According to PBEsol, Hf2Zr4CoSn2 (space group Amm2) has a formation enthalpy of -0.45 eV per atom.